Simulation summary

| crystal | symmetry | system | method | remark | result | experimental value |
|---|---|---|---|---|---|---|
| chalcopyrite CuAlS<sub>2</sub> | - | geometry optimized with r2SCAN | G0W0 from r²SCAN | - | calculated direct gap E<sub>g</sub>^dir 3.32 eV | band gap = 3.5 eV (chalcopyrite, direct) |
| In(101) bonded to LiGaO<sub>2</sub>(100) | - | - | r²SCAN+rVV10 with HSE06 band edges | - | electron barrier height 1.59 eV | - |
| Al<sub>0.87</sub>La<sub>0.13</sub>O<sub>1.5</sub> glass | - | - | r²SCAN+U with HSE06's shift | a learned potential made the glass | calculated Tauc gap 5.803 eV; refractive index (633 nm) 1.733 | - |
| Cs<sub>3</sub>Ca<sub>2</sub>Cl<sub>6</sub> | I4/mmm, No. 139 | - | r²SCAN+rVV10 | - | magnetization M 0.00 μ_B/atom | - |